Formula  Case  Theory  Remark  Result
bismuth-doped Si3Ge (P-4m2) containing 2.5×10²⁰ cm⁻³ of substitutional Bi_Si (0.694% of that sublattice)  ordered alloy, periodic array of neutral dopants, site beside 2 Si and 2 Ge, at the undoped r2SCAN lattice, site symmetry mm2, no spin-orbit coupling  LAK on r²SCAN geometries  the same calculation in HSE06 missed its lab check; another form is close in energy, and other methods may prefer it  optical effective mass (undoped host with as many electrons in rigid bands) 0.450 m_e; unscreened plasma energy (undoped host with as many electrons in rigid bands) 0.877 eV
Al/Rh-terminated RhAl(110) with adsorbed AlH3  -  rev-vdW-DF2  -  shortest bond from adsorbate Al to surface Rh 2.44 Å; shortest bond from adsorbate Al to surface Al 2.96 Å; shortest bond from adsorbate H to surface Rh 1.65 Å; longest Al-H bond length within the adsorbate 2.02 Å